First-principles data

Within DFT-PBE, CdGeH3F3 (Pmmm) is found to have a V/N of 15.3 Å^3/atom.